First-principles data

| Compound | Symmetry | System | Theory | Remark | Result |
|---|---|---|---|---|---|
| AlP (space group F-43m) doped with Se to 1.5×10²¹ cm⁻³ (6.25% substitution of P) | - | neutral dopants in a periodic supercell, undoped r2SCAN lattice parameters, without SOC | LAK on r²SCAN geometries | not checked against measurements | height of the Fermi level above the conduction band bottom 0.453 eV |
| Al(N(CH3)2)F2 adsorbed on Al-terminated NiAl(100) | - | - | r²SCAN+rVV10//rev-vdW-DF2 | the same calculation in rev-vdW-DF2 missed its lab check on binding energies | harmonic free energy of adsorption at 10 Pa and 200 °C -1.96 eV; harmonic free energy of adsorption at 10 Pa and 300 °C -1.68 eV; harmonic free energy of adsorption at 10 Pa and 400 °C -1.39 eV |
| hexagonal lanthanum oxide | - | substitutional Co impurity at the La site (CoLa), charge 0, spin 2, about Cs symmetry, nucleus: La with 7 O at 2.36 to 2.73 Å, 3.9 Å from the atom with the most spin, mean of 2 alike | HSE06 hybrid DFT | hardly checked against measurements for such a metal; the isotropic part lacks core polarization | isotropic HFCC for lanthanum-139 3.52 MHz; axial component T of the ¹³⁹La A-tensor (A∥ = a$_{iso}$ + 2T) 0.80 MHz |
| amorphous SiO$_{2}$ on an amorphous InGaZnO$_{4}$ substrate | - | O atom (bonded to 1 H at 0.99 Å, 2 Zn at 2.00 to 2.09 Å and 1 In at 2.21 Å; bonded to the added H; 3.4 Å into the amorphous InGaZnO4 from the interface) at interstitial H (charge +1; 2.5 Å into the amorphous InGaZnO4 from the interface) in a stack | r²SCAN ΔSCF on HSE06 geometries | atoms' shifts narrowly missed their lab check; one small model of the interface | change in the same atom's O 1s binding energy on introducing the defect 1.60 eV |
| clean GaN(000$\bar{1}$) 2x2, Ga adatom model | - | neutral Y atom on Ga's site, cell cross-section 1.05 nm² parallel to the surface | r²SCAN+rVV10 | this method missed its lab check | energy of segregation from the sixth atomic layer into an adatom's place, negative when favourable -2.75 eV; ΔE$_{seg}$ from layer 6 to layer 2, negative when the atom prefers layer 2 -2.31 eV; segregation energy to the 4th atomic layer from the 6th (negative = energetically favored) -0.10 eV |
| transition state of the gas-phase ligand metathesis of B(CH$_{2}$CH$_{3}$)$_{2}$(CH$_{3}$) with Zn(C$_{2}$H$_{5}$)$_{2}$ yielding B(CH$_{2}$CH$_{3}$)$_{3}$ and Zn(C$_{2}$H$_{5}$)(CH$_{3}$) | - | reaction step 1 of 2 on the singlet potential energy surface | ωB97X-D3(BJ) | - | unsigned imaginary frequency ν$_{i}$ 199 cm^-1; sum of Hirshfeld charges on the atoms of the first reactant -0.15 e |
| amorphous Al2O3 on amorphous InGa3Zn2O8 | - | O atom (bonded to 2 Ga at 1.85 Å and 1 Zn at 1.92 Å; 2.8 Å from the defect's centre; 1.4 Å into the amorphous InGa3Zn2O8 from the interface) at interstitial O (charge -2; 0.8 Å into the amorphous InGa3Zn2O8 from the interface) in a stack | PBEsol ΔSCF on HSE06 geometries | atoms' shifts narrowly missed their lab check; one small model of the interface; includes a wider rearrangement of the stack; atoms move off their sites | change in the same atom's O 1s binding energy on introducing the defect -0.40 eV; initial-state contribution to the O 1s core-level shift relative to the same atom without the defect -0.34 eV; ΔE$_{B}$^final(O 1s), screening term only, vs. the same atom without the defect -0.06 eV |
| amorphous InGaZnO$_{4}$ quenched at 270 K/ps | - | H atom (of a hydroxyl; nearest O at 0.974 and 2.35 Å; its O has Ga at 1.85 Å (which has 4 O), Zn at 2.00 Å (4 O)) at interstitial H (charge +1; as a hydroxyl; nearest metals Ga at 2.4 Å, Zn at 2.5 Å, Ga at 3.2 Å, Ga at 3.3 Å and In at 3.4 Å) | LAK on r²SCAN geometries | such values missed their lab check, which had only other elements; a learned potential made the glass | quadrupolar coupling C_Q(²H) 0.273 MHz; η (EFG) 0.05 |
| zinc-blende cadmium telluride | No. 216 | H–H defect pair (H$_{\mathrm{i}}$–H$_{\mathrm{i}}$), charge 0, D2d symmetry, local vibrational mode: the 2nd highest of 5, mainly a rattling of the whole H2 molecule, 2-fold degenerate | r2SCAN meta-GGA | - | fraction of the mode's kinetic energy on one of the two H atoms of the defect 0.50; fraction of the mode's kinetic energy on the other of the two defect H atoms 0.49 |
| ferroelectric LiNbO3 | R3c | Se on O's site | r²SCAN with HSE06 band edges | the host's gap is unsure | (+4/+2) defect level above the top of the valence band 2.36 eV; (+4/+2) defect level below the bottom of the conduction band 2.67 eV; (+2/0) defect level above the top of the valence band 2.85 eV; (+2/0) defect level below the bottom of the conduction band 2.18 eV |
| α-In$_{2}$Se$_{3}$-type monolayer of In$_{2}$SSe$_{2}$ (Se-In-S-In-Se from the bottom) | - | octahedrally coordinated cations with a centred middle anion (AbCaB), lattice of the polar phase | HSE06 on r²SCAN+rVV10 geometries | not checked against measurements | relative energy with respect to the polar structure 289.21 meV per 5-atom cell |
| amorphous ternary oxide containing gallium and zinc in a mole ratio of 5 to 1 | - | O atom (bonded to 3 Ga at 1.87 to 1.92 Å) (the lower in coupling of 2 such), pristine structure from quench run 5 | r2SCAN meta-GGA | such values missed their lab check; a learned potential made the glass | ¹⁷O quadrupolar coupling constant C_Q 5.26 MHz; η (EFG) 0.34 |
| β-Si$_{3}$N$_{4}$(0001) with NH$_{2}$ and NH coverages of 6.0 and 6.0 nm⁻² | - | band of the N-H stretch of weakly hydrogen-bonded NH bonded to two Si (2 modes per cell) at the reacting site before the step N-H* + SiCl4 → N-SiCl3* + HCl, cell covering 1.5 square nanometres | rev-vdW-DF2 | - | bond length averaged over the stretching bonds 1.032 Å |
| N on Si's site near the interface of nitrided SiO2 on Si(001) | - | z = 4.2 Å into Si, with z = 0 at interface 1 | HSE06 hybrid DFT | one site in one model; this method missed its lab check | +1/0 trap level above the silicon valence band edge 0.06 eV; 0/-1 trap level above the silicon valence band edge 0.92 eV |
| antiparallel bilayer of GaSe-type AlSe on PtSe2 midway between AbC AccA and AbC BaaB stacking | - | atomic planes listed from the bottom, A/B/C for anions, layers strained to share one in-plane unit cell | rev-vdW-DF2 | not checked against measurements; sensitive to the choice of valence shells | energy relative to AbC AccA stacking 16.98 meV per unit cell; interlayer distance between facing atomic planes 3.236 Å |
| Rh | Fm-3m | solute Ru on the (111) surface, unreconstructed, with the B step (close-packed, with a triangular microfacet), on the vicinal (332) surface with terraces 12.3 Å wide, one Ru per 8.0 Å of step, with Ru in place of a step-edge Rh atom | LDA on rescaled PBEsol geometries | - | atomic magnetic moment of ruthenium 0.0 Bohr magnetons |
| reaction SiHCl3* → SiCl3* + H* on Si-terminated tetragonal MoSi2(112) precovered with 3.6 (Cp) per nm² | - | 1.65 nm² of surface per periodic cell | RPBE//rev-vdW-DF2 | the barrier may be too high, as the path starts above the reactants' lowest state; the layer rearranges into a higher form than its reference, and a lower one may exist; the search may have missed a lower arrangement of the layer; the barrier may be too low, as DFT didn't follow the whole path | saddle-point energy with respect to the gaseous reactant 2.66 eV |
| m-Hf$_{0.5}$Zr$_{0.5}$O$_{2}$ (001) slab in vacuum (P21/c, 6 cation layers) | - | Hf and Zr on alternating planes, 2×1 lateral cell, bare faces, 1 Mg_Hf + 1 V_O in each 53 Å² cell, dopants in the outermost cation plane of the face that had the lower vacuum level prior to doping | r²SCAN on r²SCAN+rVV10 geometries | the same calculation in r2SCAN+rVV10 missed its lab check | Mg dopant segregation energy from the center of the film (negative favors segregation) -1.383 eV per Mg |
| reaction Ta((CH3)3CN)(N(CH3)2)2(NH2)* → Ta((CH3)3CN)(N(CH3)2)2(NH)* + H* on N-terminated ε-TaN(10-11) | - | - | rev-vdW-DF2 | this method puts whole depositions too far uphill | reaction energy E$_{rxn}$, non-interacting separate adsorbates -0.62 eV |
| fluorinated α-Al2O3(0001), with 10.2 F per nm² | - | reaction AlI* + F* + HI(g) → AlI2* + HF(g) at a top Al atom (originally bonded to 3 F and 3 O), in a rebuilt form of the surface, 1.37 nm² cell | rev-vdW-DF2//r²SCAN+rVV10 | not checked against measurements; a state may be metastable; the surface has many rebuilt forms, and lower ones may exist | reaction energy for uptake of the ligand 0.64 eV |
| α-quartz SiO$_{2}$(10$\bar{1}$0) with 7.6 vicinal silanols per 100 Å² | - | etch step (*O)SiF3 + HF(g) + HF(g) → *OH + HF(g) + SiF4(g) (HF breaking the last Si-O back bond, with a second HF as the proton's relay; once the site has reacted with 2 HF), computational cell spanning 1.31 nm² in the surface plane | RPBE//r²SCAN+rVV10 | r2SCAN+rVV10 missed its lab check on barriers; a higher saddle may lie on the way; the saddle covers only a later part of the step | reaction barrier measured from the adsorbed initial state 2.39 eV; transition-state energy minus the sum of the isolated reactant energies 1.74 eV |
| aqueous oxidation of the Si-Si bond of SiF3-SiH2PH2 (a cluster model of phosphorus-doped silicon) by peracetic acid | - | 1 M etchant, +3 explicit H2O, multi-step oxidation | PBE0-D3(BJ)/SMD//B3LYP-D4 | this method missed its lab check | Gibbs energy of activation at 25 °C taken as the largest increase from the reactants or any preceding minimum 34.1 kJ mol⁻¹; log10 of the pseudo-first-order Eyring rate constant per bond in s⁻¹ at 25 °C and 1 mol/L etchant 6.8 |
| reactant-side complex (gas-phase protolysis, Ru(OH)F$_{4}$ + H$_{2}$O → Ru(OH)$_{2}$F$_{3}$ + HF) | - | S = 3/2 | PBE0-D3(BJ)//ωB97X-D3(BJ) | not checked against measurements | relative enthalpy ΔH at 298 K (isolated reactants taken as zero) -111.8 kJ mol⁻¹ |
| Al at the Σ3 (111)[1-10] symmetric tilt grain boundary in bcc W | - | substituting for W, 1.44 solute atoms per nm² | r²SCAN + Landauer transport | this method missed its lab check on pure metals' clean boundaries; the functionals differ widely on the added resistance; may not be converged | segregation-induced change in GB specific resistance 0.15 fΩ m²; area-specific resistance 1.62 fΩ m²; 1 − T̄ (T̄ = mean electron transmission probability) 57.8 %; G/A (Landauer) 0.3574 ×10¹⁵ S/m² |